Computed values

We ran r²SCAN+rVV10 on AlSiTe$_3$ [C2/m, No. 12] (biaxially strained by +0.5% in the (001) plane) and found that its longest Al bond length in the first coordination shell is 2.850 Å and its out-of-plane strain normal to (001) is -0.220 %.
When Ti3MoAl2C2 [P3m1] is calculated with hybrid DFT (HSE06), the lowest Γ-point phonon frequency excluding acoustic modes (imaginary reported as negative) is 97.27 cm⁻¹.
When PNO$_2$F$_6$ [Cmmm, No. 65] is calculated with rVV10 (remark: doubtful), the m$_e$* is 6.06 m_0.
We ran Stillinger-Weber (force field) on Zn$_2$CdS$_3$ [I$\bar{4}$m2, No. 119] (under biaxial strain of +3% in the (001) plane, other dimensions fixed) and found that its strain energy per atom is 20.55 meV/atom and its average in-plane stress (tensile positive) is 4.840 GPa.
We ran DFT-PBEsol on YLiSSe [R3m, No. 160] and found that its lowest Γ-point phonon frequency excluding acoustic modes (imaginary reported as negative) is 135.7 cm⁻¹, its direction-averaged optical dielectric constant is 6.729, its zero-frequency electronic refractive index (directional average) is 2.594 and its n$_e$ − n$_o$ is -0.243.
When Sn4Ge7Si [P3m1] (-3% biaxial strain in the (0001) plane) is calculated with GFN1-xTB (tight binding), the atomic volume is 25.8 Å^3/atom.
When Sb2ScAlO6 [R3m] is calculated with SCAN0, the calculated band gap is 5.36 eV.
We ran hybrid DFT (HSE06) on Sn$_4$SrSe$_5$ [Immm, No. 71] (under uniaxial strain of -1% in the [010] direction) and found that its calculated band gap is 0.46 eV.